First-principles data

| compound | system | functional | remark | E_seg,min (from a substitutional site in bulk MoSi2, negative if bound) [eV] |
|---|---|---|---|---|
| Mo substituting for Si at the metastable form of the coincidence interface of tetragonal MoSi2(110) with O-terminated α-quartz SiO2(0001) | SiO2 strained 4.4% and 4% to fit a 9:7 surface-cell match at 19°, antisite density one per 1.59 nm² | DFT-PBEsol | not checked against measurements; an idealized interface, with no sites tried inside the SiO2; the partner has distorted; the clean interface may be only metastable | -3.12 |
| Cl replacing Mo at the (103)[010] STGB in C11b MoSi2 | 0.99 nm² per solute atom | RPBE | not checked against measurements | -0.93 |
| Cl substituting for Si at the coincidence interface of tetragonal MoSi2(110) with N-terminated TiN(111) | one solute atom per 0.71 nm², matched at 4:9 surface cells, rotated by 0.1°, TiN strained by 0.9% and 0.6% | DFT-PBEsol | not checked against measurements; an idealized interface, with no sites tried inside the TiN | -2.63 |
| P in place of Mo at the MoSi2(110) (tetragonal) / TaN(0001) (WC-type, Ta-terminated) coincidence interface | one impurity atom per 0.71 nm², near-coincidence match of 4:9 surface cells, in-plane rotation 0.1°, misfit accommodated by straining TaN 2.8% and 2.5% | RPBE | not checked against measurements; an idealized interface, with no sites tried inside the TaN | -3.47 |